PBEsol on HSE06 geometries gives Pb<sub>Mg</sub> in periclase (MgO) (charge +1, spin 1/2, about Oh symmetry, nucleus: Mg with 6 O at 2.03 to 2.11 Å, 4.27 Å from the atom with the most spin, mean of 6 alike) a magnesium-25 quadrupole coupling constant eQV_zz/h of -3.31 MHz and a site spin magnetisation (Voronoi-cell integration) of 0.008 electrons.